cleavage of the Si-C bond in SiF3-CF3 by aqueous HF, a cluster model for as-deposited and plasma-treated low-k dielectrics, 3 extra explicit H2O, [etchant] = 1 M, associative pathway by ωB97M-V/SMD//B3LYP-D4 (remark: this method missed its lab check) → gas-phase electronic energy component of the Gibbs free energy of activation at 25 °C 103.1 kJ/mol, implicit-solvent correction to the activation free energy at 25 °C 22.0 kJ/mol, zero-point vibrational energy (ZPVE) contribution to the Gibbs energy of activation at 25 °C -6.8 kJ/mol, thermal enthalpy component of the free energy barrier at 25 °C 2.6 kJ/mol, entropy correction (-TΔS) to the Gibbs activation energy at 25 °C -6.9 kJ/mol